Sn5As4P (space group I4/mmm), (100) surface, 8.0 Å film; LDA (remark: doubtful: it includes the strain energy of another functional's geometry); specific surface energy 0.67 J/m^2
(110)-oriented Cs₂TaBr₂I₄ surface (space group C2/m), 19.3 Å film; HSE06 (remark: doubtful: it includes the strain energy of another functional's geometry); specific surface energy 0.04 J/m^2
magnesium gold bismuth telluride (MgAuBiTe₃) (space group P2₁/m), (100)-oriented surface, 8.4 Å film; HSE06 (remark: doubtful: it includes the strain energy of another functional's geometry); specific surface energy 0.05 J/m^2
(11-20)-oriented La₂PAs surface (space group R-3m), 4.3 Å film; PET-OMat-S (machine-learned potential); specific surface energy 0.88 J/m^2